How well do first-principles methods describe sarcopside-type Co3(PO4)2 (P21/c)?

Curie-Weiss temperature
- calculated, r2SCAN+U: -34 K
- lab: -20 K (magnetic susceptibility)